Calculated properties

| Compound | Symmetry | Functional | Remark | Result | experiment |
|---|---|---|---|---|---|
| gold(110) [Fm-3m] on copper(I) iodide (110) [F-43m] | - | r2SCAN+rVV10 with HSE06 band edges | this method failed a lab check: a barrier's change between two metals on one substrate | electron injection barrier 2.01 eV; hole injection barrier 0.550 eV | - |
| GaAs/Ge on GaAs(110) | - | HSE06 with spin–orbit coupling | this method failed a lab check: barrier for electrons | band offset CBM(Ge) − CBM(GaAs) -0.0105 eV | the interface of Ge with GaAs: conduction band offset = 0.268 eV (GaAs's edge is the higher, 300 K) |
| Mg3Al/a-HfO2 | - | r2SCAN with HSE06 band edges | a learned potential made the glass; doubtful | hole injection barrier 4.56 eV | - |
| copper antimony disulfide (001) [Pnma] covered by lithium chloride (100) [Fm-3m] | - | r2SCAN+rVV10 | - | work of separation per unit area 0.289 J/m^2; minimum interfacial distance 2.89 Å; interface dipole potential 0.276 eV | - |
| strontium orthotitanate (001) [I4/mmm] covered by lithium fluoride (100) [Fm-3m] | - | r2SCAN+rVV10 | - | work of separation per unit area 0.694 J/m^2; minimum interfacial distance 1.93 Å; interface dipole potential 0.744 eV | - |
| titanium dioxide (110) [P42/mnm] covered by scandium vanadate (100) [I41/amd] | - | r2SCAN+rVV10 | - | work of separation per unit area 1.01 J/m^2; minimum interfacial distance 2.08 Å; interface dipole potential -0.0193 eV | - |
| KBeAs | C2/m | DFT (r2SCAN) | - | ρ_calc 2.79 g/cm^3; energy relative to competing phases -103 meV/atom; crystal binding energy relative to isolated atoms 3.06 eV atom⁻¹ | - |
| Fm-3m SrCl2(111) on P63mc CdSe(10-10) | - | r2SCAN+rVV10 | - | work of separation per unit area 0.277 J/m^2; minimum interfacial distance 2.72 Å; interface dipole potential -0.396 eV | - |